DFT results

Compound	Symmetry	Case	Functional	Remark	Result
ZnSnF₆	R3̄	-	GGA-PBEsol	-	theoretical minimum direct band gap 3.753 eV
V₆WGe	Pm3̄	neutral Ge-on-vanadium antisite defect, cell size N_atoms = 32	r2SCAN+SOC	-	DOS near EF (about ±0.4 eV) 0.876 states/eV per atom
L12 Fe₃Pt	-	Pt-site Ru, 1 of 8 replaced	WC	doubtful	total spin moment ms of the cell 65.31 μ_B
(110) Mg₂Y₃Au₂AgIn surface	Amm2	5.8 Å thick film	HSE06	-	theoretical band gap 0.00 eV
(001) ZrFe₄Si₂ surface	P4₂/mnm	7.3 Å thick film	r²SCAN	-	DOS near EF (about ±0.2 eV) 0.619 states/eV per atom; near-EF spin polarization -30.11 %; largest local magnetic moment (spin contribution) 2.867 μ_B
CaRhSb₂	R3m	-	r²SCAN	-	formation energy per atom -0.72 eV per atom
(100) CaMgGe surface	P4/nmm	13.1 Å thick film	r2SCAN+rVV10	-	electron affinity (EA) 3.12 eV
TiPdAl	P6₃/mmc	neutral Al vacancy, 36-site supercell, all Δμ = 0 relative to the elemental phases	GGA-PBEsol	-	formation energy E_f 2.21 eV
(110) full-Heusler MnCo₂Al surface	-	9.9 Å thick film	r²SCAN	-	workfunction 4.74 eV
AlB2-type MgB₂	P6/mmm	Mg-site Be, 1 of 24 replaced	MS-B86bl	-	DOS near EF (about ±0.4 eV) 0.200 states/eV per atom
(100) wurtzite-derived Mg₂SbN₃ surface	-	5.1 Å thick film	HSE12	doubtful: it includes the strain energy of another functional's geometry	surface formation energy 1.39 J m⁻²
(001) Zr₈Si surface	I4/mmm	8.4 Å thick film	GGA-PBEsol	-	surface formation energy 1.73 J m⁻²